Computed values

Task: estimate the rev-vdW-DF2//r2SCAN+rVV10 result for the reaction MoCl5 → MoCl4* + Cl* at a full inhibitor layer of aniline (bound by aniline → C6H6N* + ½ H2; 3.0 per nm²), less one molecule per cell, on pristine Rh(111) (0.99 nm² cell) (remark: not checked against measurements; its electronic state is in doubt; other bonds change too; r2SCAN+rVV10's magnetism here may be an artefact; the inhibitors move aside, over an unknown barrier).
Answer: ETS − E(separated reactants) -2.54 eV, change in transition-state energy on inhibition, inhibited minus uninhibited, most favourable site on each surface 1.63 eV and reaction energy from the separated reactants to the adsorbed products -2.95 eV

Q: What does optB88-vdW//r2SCAN+rVV10 give for the reaction [C6H5N]H* + Ta(NtBu)(NMe2)3 → [C6H5N]Ta(NtBu)(NMe2)2* + HNMe2 (Ta(NtBu)(NMe2)3 = (tert-butylimido)tris(dimethylamido)tantalum) at a full inhibitor layer of aniline (bound by aniline → C6H6N* + ½ H2; 2.7 per nm²), less one molecule per cell, on pristine W(110) (1.48 nm² cell) (remark: not checked against measurements; from a constrained structure, not a true saddle; its electronic state is in doubt)?
A: The ETS − E(separated reactants) is -0.54 eV and the surface reaction barrier starting from the adsorbed state is 0.77 eV.